amorphous HfO2 with 6.7 OH per nm², reaction [C2H5O]* + MoCl5 → Cl* + [C2H5O]MoCl4 at a full inhibitor layer of ethanol (bound by EtOH + OH* → C2H5O* + H2O; 5.9 per nm²), 1.19 nm² cell by optB88-vdW//r2SCAN+rVV10 (remark: not checked against measurements; an unconfirmed saddle; one patch of a glass that a learned potential made) → transition-state energy (relative to the separated reactants) 0.30 eV, activation barrier (from the adsorbed state) 1.21 eV
the reaction TiCpCl3* → TiCl3* + (Cp)* on Si-terminated C54-TiSi2(111) precovered with 8.8 Cl per nm², 1.36 nm² cell by RPBE//rev-vdW-DF2 (remark: the surface itself rearranges; counts from the reactant's rearranged layer; the top may be too high, as its layer is in a higher form than the reactant's; the search may have missed a lower arrangement of the layer; may include a further rebuilding of the surface; a lower path may have been missed; only an estimate, as no saddle converged) → energy of the transition state relative to the gas-phase reactant 4.90 eV
Al(iPr-amd)(C2H5)/CoAl(110) (Al/Co termination), iPr-amd: N,N'-diisopropylacetamidinate by rev-vdW-DF2 → net Bader charge on the adsorbate 0.40 e, work function change on adsorption (one adsorbate per 1.6 nm²) -1.00 eV, highest harmonic wavenumber of the adsorbate 3037 cm-1
first transition state in the aqueous oxidation of the Ge-Si bond of GeH-Si at a corner of a ten-atom cage cut from silicon and capped with H, as on a (111) face, with Si elsewhere (a cluster model of SiGe) by peracetic acid, 3 further explicit waters, etchant at 1 mol/L, multistep oxidation; at this point: Si-O forms and 2 H transfers by B3LYP-D4/C-PCM → Ge-Si distance (bond to the leaving group) 2.402 Å, magnitude of the imaginary frequency 110 cm-1
C2H2 on Si-terminated tetragonal MoSi2(112) by RPBE//rev-vdW-DF2 (remark: the same calculation in rev-vdW-DF2 missed its lab check on binding energies) → harmonic free energy of adsorption at 10 Pa (200 °C) -0.35 eV, harmonic free energy of adsorption at 10 Pa (300 °C) -0.08 eV, harmonic free energy of adsorption at 10 Pa (400 °C) 0.18 eV
low-density amorphous InGaZnO4 (5.24 g/cm³), O atom (bonded to 1 In, 1 Ga and 1 Zn at 1.81 to 2.13 Å), defect-free, quenched sample 2 by r2SCAN with semicore states (remark: such values missed their lab check; a learned potential made the glass) → quadrupole coupling C_Q of ¹⁷O 6.06 MHz
the gas-phase reaction Al(NEt2)3 + H2S → Al(NEt2)2(SH) + HNEt2 by transition-state theory on ωB97M-V//PBE0-D3(BJ) (remark: not checked against measurements; the reactants first form a complex; the barrier from the reactants' complex may be much higher) → log10 of the rate per molecule in s⁻¹ under 100 Pa of the co-reactant (200 °C) 2.8, log10 of the rate per molecule in s⁻¹ under 100 Pa of the co-reactant (300 °C) 2.6, log10 of the rate per molecule in s⁻¹ under 100 Pa of the co-reactant (400 °C) 2.5
antipolar orthorhombic (Pbca) Hf0.5Zr0.5O2 with Sc on 18.8% of the cation sites and compensating vacancies on 4.69% of the O sites, stress-free, one quasi-random Hf13Zr13Sc6O61 cell by r2SCAN+rVV10 → mean Bader charge of Sc 2.13 e, mean Bader charge of Hf 2.72 e, mean Bader charge of Zr 2.69 e, mean Bader charge of O -1.36 e
AlRe2 (#139), 0.2 at.% excess Al by PBEsol + transition-state theory with r2SCAN vibrations (remark: the same calculation in r2SCAN missed its lab check on diffusion in compounds; a lower path may exist) → Arrhenius activation energy at 300 °C of the net-transport (not tracer) diffusivity of Al (in the basal plane) 3.66 eV, log10 of the net-transport (not tracer) diffusivity of Al in cm²/s at 100 °C (in the basal plane) -53.0, log10 of the net-transport (not tracer) diffusivity of Al in cm²/s at 300 °C (in the basal plane) -35.8, log10 of the net-transport (not tracer) diffusivity of Al in cm²/s at 400 °C (in the basal plane) -31.0
gas-phase reaction Ru(EtCp)(dmpd) + H2 → Ru(dmpd)H + EtCpH, dmpd: 2,4-dimethylpentadienyl by ωB97M(2)//PBE0-D3(BJ) (remark: not checked against measurements; far from the other functionals) → reaction enthalpy at 298 K 335.3 kJ/mol
gaseous GeH2(CF3), name: dihydrido(trifluoromethyl)germanium by ωB97M-V//ωB97X-D3(BJ) → Ge 4p share of the orbital emptied by vertical ionization 71 %, Ge 4s share of the orbital emptied by vertical ionization 10 %, H 1s share of the orbital emptied by vertical ionization 7 %, F 2p share of the orbital emptied by vertical ionization 4 %, share of the orbital emptied by vertical ionization that lies outside the free atoms' occupied shells 5 %, root-mean-square radius of the orbital emptied by vertical ionization 1.6 Å
one Ni atom on a substrate-free 1T-ZrS2 single layer with an isolated S vacancy in the upper atomic plane of S by HSE06+rVV10 on r2SCAN+rVV10 geometries (remark: not checked against measurements) → barrier to pass through the sheet from where it lands (from above) 1.39 eV, barrier to pass through the sheet from where it lands (from below) 1.96 eV
isolated P⁰–Zr⁰ atom pair, lowest electronic state found, head-on collision, by centre-of-mass energy by scalar-relativistic ωB97M-V (remark: not checked against measurements) → distance of closest approach (at 1000 eV) 0.525 Å, distance of closest approach (at 3000 eV) 0.3517 Å
gaseous TaOI⁺, cation of: iodooxotantalum by ωB97M-V//ωB97X-D3(BJ) → ground-state spin multiplicity 2
V_O + 2 F near the a-Al2O3/a-InGaZn4O7 interface, 0.2 Å into the amorphous Al2O3 from interface 1 by r²SCAN (remark: one site in one model; one charge is only metastable; the glass itself may hold the carrier; the same calculation in HSE06 missed its lab check) → transition level above valence band of amorphous InGaZn4O7 (+1/0) -0.02 eV
GeO2/Ge(110), O atom (bonded to 2 Ge at 1.74 Å with an angle of 125°; 5.1 Å into the amorphous GeO2 from the interface) in a stack by HSE06 ΔSCF (remark: atoms' shifts narrowly missed their lab check; one small model of the interface) → core-level O 1s binding-energy shift (relative to the mean line inside the amorphous GeO2) 0.12 eV
dehydrated amorphous SiO2 surface exposing strained silicon atoms and bearing 1.4 free OH groups per square nanometer, C atom (in CH3; bonded to 3 H, and to Si of the surface) of reacted AlMe2Cl (split into CH3AlCl (on O) and CH3 (on Si)), coverage 0.69 per nm² by r2SCAN+rVV10 (remark: one small patch, and a learned potential made the glass; the surface is metastable, as it has a lower form; other products may be lower) → bond length C-H 1.09 Å, bond length C-Si (to the surface) 1.84 Å, height above the adsorbate-free surface's top heavy atom 0.1 Å
the gas-phase dissociative ionization e⁻ + AlH2(OEt) → AlH(OEt)⁺ + H + 2 e⁻ by ωB97M-V//ωB97X-D3(BJ) (remark: not checked against measurements) → thermochemical threshold energy at 0 K 10.27 eV
the reaction AlCl* → Al* + Cl* on Al/Rh-terminated RhAl(110) by RPBE//rev-vdW-DF2 → activation barrier from the adsorbed reactant 1.28 eV, energy of the transition state relative to the gas-phase reactant -1.40 eV
tetragonal (P42/nmc) HfO2 with La on 6.25% of the cation sites and Nb on 6.25% of the cation sites, stress-free, one quasi-random Hf28La2Nb2O64 cell by LDA (remark: not checked against measurements; the tetragonal cell is distorted, and is tetragonal only on average) → shortest edge of the pseudocubic cell 5.034 Å, middle edge of the pseudocubic cell 5.059 Å, longest edge of the pseudocubic cell 5.124 Å
BPSG oxide with atomic ratios B/Si = 3/14 and P/Si = 2/14 (simulation cell Si28B6P4O75), reaction Si-O + H2 → Si-H + H-O of one molecule with one Si-O bond, at one 1.61 Å bond picked as typical, with the attacked Si bonded to 4 O, and the leaving O to 2 Si at an angle of 137° to the bond by transition-state theory on r2SCAN+rVV10 (remark: not checked against measurements; the glass is a bond-switching model; no tunnelling or back reaction) → log10 of the prefactor in s⁻¹ (including the zero-point term, 25 °C) 11.6, log10 of the rate constant in s⁻¹ (once the molecule is beside the bond, 400 °C) -8.6, log10 of the rate per bond in s⁻¹ (in equilibrium with the gas at 1 bar, 400 °C) -14.2, log10 of the prefactor in s⁻¹ (including the zero-point term, 400 °C) 11.6, log10 of the rate constant in s⁻¹ (once the molecule is beside the bond, 900 °C) -0.1, log10 of the rate per bond in s⁻¹ (in equilibrium with the gas at 1 bar, 900 °C) -5.3
O-transfer step from adsorbed CF3C(O)CC(O)CF2O to the Cu(111) surface, CF3C(O)CC(O)CF2O* → CF2C(O)CC(CF3)O* + O* by optB88-vdW//rev-vdW-DF2 (remark: not checked against measurements) → reaction energy (each species adsorbed separately) 1.20 eV
bare β-Si3N4(0001), band of the antisymmetric Si-N stretch of N bonded to Hf and two Si (3 modes per cell) at the reacting site after the step HfCl4 → HfCl3* + Cl*, 1.5 nm² cell by PBEsol (remark: not checked against measurements; the product may have lower forms; rough, from few k-points) → infrared intensity (per cell, summed over both in-plane directions) 2700 km/mol
amorphous GaZnO_x (Ga/Zn = 5/1), O atom (bonded to 3 Ga at 1.91 to 2.00 Å), defect-free, quenched sample 1 by r²SCAN (remark: such values missed their lab check; a learned potential made the glass) → quadrupole coupling C_Q of ¹⁷O 3.20 MHz, field-gradient asymmetry η 0.29
gas-phase dissociation Ru(cod)(CO)2⁺ → Ru(cod)(CO) + CO⁺, cod: 1,5-cyclooctadiene by ωB97M-V//ωB97X-D3(BJ) (remark: not checked against measurements) → dissociation energy at 0 K 9.70 eV
gas-phase reaction Ru(dmpd)2 + Si(OH)4 → Ru(OSi(OH)3)(dmpd) + Hdmpd, second reactant: a molecular model of a silanol, in a model with no Si-H; surface modeled: silica; Hdmpd: 2,4-dimethyl-1,3-pentadiene, dmpd: 2,4-dimethylpentadienyl by transition-state theory with Eckart tunneling on r2SCAN-D4//ωB97X-D3(BJ) (remark: not checked against measurements; part of the path wasn't followed, so the barrier may be higher) → log10 of the rate constant in cm³ molecule⁻¹ s⁻¹ (100 °C, high-pressure limit) -22.1, log10 of the rate constant in cm³ molecule⁻¹ s⁻¹ (200 °C, high-pressure limit) -19.4, log10 of the rate constant in cm³ molecule⁻¹ s⁻¹ (300 °C, high-pressure limit) -18.6, log10 of the rate constant in cm³ molecule⁻¹ s⁻¹ (400 °C, high-pressure limit) -18.1
OSG (SiCOH) with one methyl group per three Si atoms (modeled as Si30C10O55H30), one HCl molecule, at one cell's lowest site, centred 2.93 Å from the nearest atom of the undisturbed glass, closest contact H to O 1.93 Å, at rest by r2SCAN+rVV10 (remark: the glass is a bond-switching model) → Bader charge of the molecule -0.01 e, bond length in the molecule 1.297 Å, largest displacement of an atom of the glass 0.35 Å, strain energy of the glass 0.04 eV
tantalum cluster containing 6 atoms, supported on ruthenium(0001), lowest form found, unreacted with the surface by r2SCAN+rVV10 (remark: this method missed its lab check; a larger cell may hold a lower, longer shape) → binding energy per atom against isolated adatoms (positive if bound) -0.12 eV, energy per atom relative to the bulk metal 0.37 eV, binding energy per atom against free atoms (positive if bound) 7.93 eV, energy to split into adsorbed clusters of 4 and 2 atoms -0.03 eV, energy to split into adsorbed clusters of 3 and 3 atoms -0.19 eV
the gas-phase dissociative ionization e⁻ + AlH(CF3) → Al(CF3)⁺ + H + 2 e⁻ by ωB97M-V//ωB97X-D3(BJ) (remark: not checked against measurements) → thermochemical threshold energy at 0 K 10.33 eV
one F atom replacing one O atom in amorphous In-Ga-Zn oxide (In:Ga:Zn atomic ratio 1:1:4), at an O site originally bonded to Ga at 1.82 Å, Zn at 1.89 Å, Zn at 1.92 Å, Fermi level at the conduction band minimum, against ½F2 and ½O2 by r²SCAN (remark: a learned potential made the glass; not checked against measurements; one site in one model; in a larger cell the conduction band may take its electrons) → formation energy (charge -1) 1.80 eV
aqueous-phase reaction between HCl and Zr(OH)3(OZrF3) forming ZrF3Cl and Zr(OH)4, undissociated molecules at 1 mol/L in pure water, no explicit solvent by PBE0-D3(BJ)/SMD//B3LYP-D4 (remark: checked against only a few measurements) → Gibbs energy of reaction at 25 °C -5.3 kJ/mol
amorphous InGaO_x (In/Ga = 1/1), In atom (with a share of the trapped electrons; neighbours O at 2.08, 2.09, 2.16 and 2.20 Å; nearest metal In at 2.93 Å; 2.3 Å from the defect) at an O vacancy (charge 0; the missing O was bonded to 2 In and 1 Ga; nearest metals In at 1.8 Å, In at 2.3 Å, Ga at 3.0 Å, Ga at 3.1 Å and Ga at 3.3 Å) by LAK ΔSCF on r2SCAN geometries (remark: not checked against measurements; a learned potential made the glass) → core-level In 3d binding-energy shift (relative to its element's mean in the defect-free film) -0.08 eV